An O atom (bonded to 2 In and 2 Zn; 3.55 Å from the defect) at interstitial H (charge -1; as a hydroxyl; nearest metals In at 2.7 Å, Zn at 2.7 Å, Ga at 2.8 Å, Zn at 2.8 Å and Zn at 3.3 Å) in a-In–Ga–Zn–O with cation ratio In:Ga:Zn = 5:1:6 was studied in LAK on r2SCAN geometries (remark: such values missed their lab check; a learned potential made the glass; it may ionize in a larger cell; metals trap two of the electrons, and in HSE06 such forms are almost never as stable as charge +1), where its electric quadrupole coupling constant C_Q of the O-17 nucleus equals -1.98 MHz.
An O atom (bonded to 2 In, 1 Ga and 1 Zn; 3.59 Å from the defect) at an O vacancy holding two H (charge +2; as one H on metal and a hydroxyl; the missing O was bonded to 3 In and 1 Zn; nearest metals In at 2.1 Å, In at 2.2 Å, Zn at 2.7 Å, In at 2.7 Å and Zn at 2.9 Å) in a-In–Ga–Zn–O with cation ratio In:Ga:Zn = 3:1:1 was studied in DFT (r2SCAN) (remark: such values missed their lab check; a learned potential made the glass), where its electric quadrupole coupling constant C_Q of the O-17 nucleus equals 2.06 MHz and its EFG asymmetry parameter η equals 0.78.
An O atom (bonded to 1 In and 3 Zn at 1.90 to 2.35 Å) in amorphous In-Zn oxide (In:Zn = 1:2) (defect-free, quenched sample 5) was studied in LAK on r2SCAN geometries (remark: such values missed their lab check; a learned potential made the glass), where its electric quadrupole coupling constant C_Q of the O-17 nucleus equals -1.28 MHz.
An O atom (bonded to 3 In and 1 Zn; to 2 In and 1 Zn without the defect; 2.93 Å from the defect) at interstitial H (charge -1; as a hydroxyl; nearest metals Zn at 2.4 Å, In at 2.6 Å, In at 2.9 Å, In at 3.0 Å and In at 3.0 Å) in In-Zn-O in the amorphous phase (In:Zn at. ratio 5:1) was studied in LAK on r2SCAN geometries (remark: such values missed their lab check; a learned potential made the glass; the structure isn't a minimum in HSE06; it may ionize in a larger cell; metals trap two of the electrons, and in HSE06 such forms are almost never as stable as charge +1; includes a lasting rearrangement of the glass), where its electric quadrupole coupling constant C_Q of the O-17 nucleus equals 1.72 MHz.